Simulation summary

Crystal & Symmetry & Case & Theory & Remark & Result \\
\hline
amorphous In-Zn oxide (In:Zn = 1:3) & - & Zn atom (bonded to 4 O; 2.51 Å from the defect) at interstitial H (charge -1; as a hydroxyl; nearest metals Zn at 2.5 Å, Zn at 2.6 Å, Zn at 2.7 Å, Zn at 2.7 Å and In at 2.9 Å) & r2SCAN & such values missed their lab check; a learned potential made the glass; it may ionize in a larger cell; metals trap two of the electrons, and in HSE06 such forms are almost never as stable as charge +1; includes a lasting rearrangement of the glass & ⁶⁷Zn C_Q 43.4 MHz; quadrupolar asymmetry parameter ηQ 0.66 \\
wet chemical oxidation of the Ge-Si bond in SiGe (cluster model GeH(SiH3)(OH)-SiH3) by aqueous H2SO5 & - & one-step oxidation by 1 molar preassociated etchant with 3 added explicit waters & ωB97M-V/C-PCM//B3LYP-D4 & this method missed its lab check & ΔG(separated reactants → reactant complex) at 25 °C -0.6 kJ mol⁻¹; ΔG‡ relative to separated reactants for Ge-O bond formation, Si-O bond formation, Ge-Si bond breaking, O-O bond breaking and 3 H transfers, 25 °C 85.7 kJ mol⁻¹; ΔG of the product complex vs. separated reactants (25 °C) -447.3 kJ mol⁻¹ \\
anatase cell of 16 TiO2 units with 1 La and 1 Sb occupying Ti positions & - & lowest-energy arrangement found, relaxed stress-free, SG Pm, a ≤ b per the ideal anatase lattice, single domain at 0 K with strain fixed & LDA & the same calculation in r2SCAN+rVV10 missed its lab check; a very soft mode makes the permittivity uncertain along one axis; functionals give different space groups; the cell is polar, so this may be a frozen ferroelectric's response & lowest eigenvalue of ε(0) 21.4; second-largest principal static dielectric constant 35.7; static relative permittivity εr (maximum principal value) 157 \\
rutile F2Mg & P42/mnm, tetragonal & Pb at the Mg position & DD-RSH-CAM & spin-orbit coupling matters here, and is left out; a charge may not be stable; the host's gap may be too wide & (+1/+2) charge transition level above the VBM 5.85 eV; (+1/+2) charge transition level below the CBM 8.37 eV; (0/+1) charge transition level above the VBM 6.02 eV; (0/+1) charge transition level below the CBM 8.19 eV \\